Calculated properties

gas-phase reaction IrI → Ir + I; CCSD(T)//PBE0-D3(BJ) (remark: not checked against measurements; spin-orbit coupling is treated only roughly); bond dissociation enthalpy at 298 K: 236.6 kJ/mol
wurtzite AlN with Ga on 12.5% of the cation sites and Lu on 12.5% of the cation sites, stress-free, one quasi-random Al36Ga6Lu6N48 cell; HSE06; longitudinal sound speed along c at open circuit: 8.38 km/s
unsupported 6-cation-layer slab model of the brookite TiO₂ (001) surface, Miller indices based on a 9.2 × 5.4 × 5.1 Å unit cell, relaxed in-plane lattice constants, areas taken before relaxation, unpassivated; PBEsol on r2SCAN+rVV10 geometries (remark: not checked against measurements; these methods wrongly put other TiO2 phases below rutile); energy relative to the bulk rutile (P42/mnm) phase: 223.8 meV per cation; energy of the crystal that it was cut from relative to the bulk rutile (P42/mnm) phase: -41.9 meV per cation
AlN(10-10), with one NH2 on each top Al and one H on each top N, band of the Al-N stretch of NH2 bonded to Al (mixed with the motion of the slab's own bonds; the lower in wavenumber of 2 such; 2 modes per cell) at the reacting site before the step N-H* + MoO2Cl2 → N-MoO2Cl* + HCl, 0.9 nm² cell; rev-vdW-DF2; harmonic wavenumber (intensity-weighted mean): 692 cm-1